compound & symmetry & system & method & remark & result & expt. \\
\hline
SrNiH6 & R-3m & - & PBEsol+DMFT & - & largest lasting moment of a d shell in the paramagnet 0.013 μB; largest instantaneous moment of a d shell 0.987 μB & - \\
Fe3CoPt4Ni6 & Pm & - & r2SCAN & - & computed band gap 0.00 eV & - \\
cubic Pd1 Ti1 Zn2 & F-43m, cubic & neutral vacancy on the zinc sublattice (V_{Zn}) (next to 4 Pd and 4 Zn), 32-atom host supercell, chemical potentials taken from the elemental phases & r2SCAN & - & formation energy 2.15 eV & - \\
triclinic Bi4 In1 O12 Y3 & P1, triclinic & - & PBEsol & - & formation energy -2.21 eV/atom & - \\
cubic Al1 Ir1 V6 & Pm-3, cubic & neutral vacancy on the vanadium sublattice (v_{V}), supercell size: 32 atoms & PBEsol & - & density of states within about 0.4 eV of the Fermi level 0.981 states/eV per atom & - \\
(010)-oriented orthorhombic Cu2 Mg1 Se4 Sn1 surface & Pmn21, orthorhombic & 14.0-Å-thick slab & HISS+SOC & doubtful: the k-points may have missed a band edge, or a crossing of bands & ionization potential 5.62 eV & - \\
rhombohedral Fe1 La2 Li1 O6 & R-3, rhombohedral & sulfur incorporated on the oxygen sublattice (S_{O}), site fraction 1/24 & r²SCAN+rVV10 & not the ground state & net spin moment of the cell 12 μB; largest spin moment on one atom 2.472 μB & - \\
(110)-oriented cubic La1 N2 surface & Fm-3m, cubic & 4.1-Å-thick slab & MS-PBEl & doubtful: it includes the strain energy of another functional's geometry & surface energy -1.95 J/m2 & - \\
monoclinic Sn1 Te2 & C2/m, monoclinic & bismuth incorporated on the tellurium sublattice (Bi_{Te}), site fraction 1/16 & r²SCAN+rVV10 & doubtful & substitution energy 0.27 eV & - \\
triclinic ordered W2O3I2.5Br1.5 & P1, triclinic & - & r²SCAN+rVV10 & - & computed band gap 0.00 eV & - \\
orthorhombic Ca3 In1 N1 Sb2 & Immm, orthorhombic & germanium incorporated on the antimony sublattice (Ge_{Sb}), site fraction 1/10 & MACE-MPA-0 (machine-learned potential) & - & substitution energy 1.30 eV & - \\
(10-10)-oriented hexagonal Ag6 La1 Sr2 surface & P6/mmm, hexagonal & 14.2-Å-thick slab & HISS & - & computed band gap 0.00 eV & - \\
Ga2 In1 Te3 & - & neutral gallium-on-tellurium antisite (Ga_{Te}) (site 6 of 6) in a sheet, supercell size: 36 atoms & PBEsol & - & computed widest gap near the Fermi level 0.238 eV; computed gap between filled and empty levels 0.000 eV & - \\
orthorhombic Pd8 Pt1 Sn2 & Immm, orthorhombic & - & MACE-MPA-0 (machine-learned potential) & - & formation energy -0.33 eV/atom & - \\
(110)-oriented tetragonal Al4 Nb1 Ru5 surface & P4/mmm, tetragonal & 6.4-Å-thick slab & PBEsol & - & computed band gap 0.00 eV & - \\
hexagonal ordered Cr2In0.5Al0.5C & P-6m2, hexagonal & neutral carbon-on-aluminum antisite (C_{Al}), 32-atom host supercell, chemical potentials taken from the elemental phases & MACE-MPA-0 (machine-learned potential) & - & formation energy 3.49 eV & - \\
rhombohedral P1 Sc2 Se1 & R-3m, rhombohedral & - & HSE06 & - & density of states within about 0.4 eV of the Fermi level 0.308 states/eV per atom & - \\
tetragonal Ge1 S2 & I-42d, tetragonal & - & HSE06 & - & computed widest gap near the Fermi level 3.789 eV; computed gap between filled and empty levels 3.789 eV & Ge1 S2 (amorphous): optical gap = 3.2 eV (298 K, approximate) \\
rhombohedral Au4 Ga2 In1 & R-3m, rhombohedral & - & r²SCAN+SOC & doubtful: it includes the strain energy of another functional's geometry & formation energy -0.15 eV/atom & - \\
trigonal Al2 O9 Sr3 Ta1 & P-3m1, trigonal & calcium incorporated on the strontium sublattice (Ca_{Sr}) (site 2 of 2), site fraction 1/9 & r²SCAN+SOC & doubtful: it includes the strain energy of another functional's geometry & substitution energy 0.22 eV & - \\
Pd6NiCu & C2/m & neutral Pd vacancy (next to 3 Cu, 1 Ni and 8 Pd), 32-atom cell & BEEF-vdW & - & density of states within about 0.4 eV of the Fermi level 1.401 states/eV per atom; spin polarisation near the Fermi level -32.43 %; largest spin moment on one atom 0.936 μB & - \\
tetragonal Cu4 Ni5 & I4/mmm, tetragonal & - & r2SCAN & - & density of states within about 0.4 eV of the Fermi level 0.953 states/eV per atom; spin polarisation near the Fermi level -61.20 %; largest spin moment on one atom 0.583 μB & - \\
Sr & Im-3m & neutral O interstitial, 32-atom cell, from the pure elements & r2SCAN & - & formation energy -5.69 eV & - \\
tetragonal Cu2 Ge1 Te4 Zn1 & I-4, tetragonal & indium incorporated on the germanium sublattice (In_{Ge}), site fraction 1/5 & PET-OMAD-S (machine-learned potential) & - & substitution energy -0.63 eV & - \\